DFT results

RbGd2CuSe4 [Cmcm] by DFT (PBE) → energy of formation -1.5 eV per atom